| formula | symmetry | system | method | remark | result |
|---|---|---|---|---|---|
| VFeC | No. 156 | +0.8% axial strain in the [0001] direction | PBEsol | - | DOS near E_F (about ±0.2 eV) 0.945 states/eV per atom; mean Fermi speed 2.310 10⁵ m/s; maximum site-projected spin moment 0.950 μ_B; strain energy E_s 0.505 meV per atom; uniaxial stress (tension positive) 2.358 GPa |
| BaRhAgIn2 | I4mm | - | SevenNet-0 (machine-learned potential) | doubtful: it relaxed to a cell whose proportions differ from the given one's by over 8% | isotropic shear modulus μ (Hill approximation) 13.38 GPa; Hill-averaged Young's modulus 37.00 GPa; C11 82.46 GPa; C12 31.21 GPa; C13 46.66 GPa; C33 59.72 GPa |
| Hg3SeTe2 | No. 21 | - | r2SCAN | - | crystal density 8.633 g/cm3; average nearest-neighbour interatomic distance 2.804 Å; length of lattice vector a 4.583 Å; unit cell dimension b 7.715 Å; c lattice constant 10.18 Å; mean Hg-site bond distance (CN = 4) 2.827 Å |
| Sr2CuO4 | No. 139 | -3% axial strain in the [001] direction | vdW-DF | - | mean atomic volume 14.0 Å^3/atom |